First-principles data

inverse Heusler Mn2NiAl; r2SCAN; absorption cross section per particle volume (C_abs/V) for a small sphere immersed in water, 400 to 700 nm: 12 μm²/μm³; absorption cross section per particle volume (C_abs/V) for a small sphere immersed in water, 700 to 1350 nm: 6.6 μm²/μm³